{"compound": "NiAlP", "space_group": "F-43m", "method": "r²SCAN", "small-sphere absorption in water over the 400–700 nm range [μm²/μm³]": 5.9, "small-sphere absorption in water over the 700–1350 nm range [μm²/μm³]": 3.4}
{"compound": "Cs1 Mg1 Sb1 Te3", "space_group": "No. 11", "method": "r2SCAN+rVV10", "electric field gradient Vzz at Cs [×10²¹ V/m²]": -4.03, "EFG asymmetry parameter η at the Cs site": 0.57, "Cs quadrupolar coupling constant CQ (absolute value) [MHz]": 0.334, "Cs NQR frequency ν_NQR (highest line) [MHz]": 0.069, "electric field gradient Vzz at Mg [×10²¹ V/m²]": 0.37, "EFG asymmetry parameter η at the Mg site": 0.93}
{"compound": "Mn(SO4)F", "space_group": "C2/c", "method": "r2SCAN+U", "per-atom electron population of the occupied Mn(3d) states": 4.8, "band center ε_3d − E_VBM of occupied Mn states [eV]": -3.93, "per-atom electron population of the occupied S(3p) states": 1.2, "band center ε_3p − E_VBM of occupied S states [eV]": -6.97, "per-atom electron population of the occupied O(2p) states": 4.9, "band center ε_2p − E_VBM of occupied O states [eV]": -3.74}
{"compound": "Ge1 Ni2 Rh1", "space_group": "No. 123", "method": "r²SCAN", "average Bader charge of Ni [e]": 0.05, "average Bader charge of Rh [e]": -0.44, "average Bader charge of Ge [e]": 0.34}